According to MS2, B1 LaSe (remark: without LO-TO splitting) has a highest optical phonon frequency at Γ of 184 cm^-1.
According to PBEsol, Ga₃AlN₄ [Pm] (under 15 GPa pressure) (remark: doubtful) has a hole eff. mass (directional harmonic avg.) of 0.622 m₀.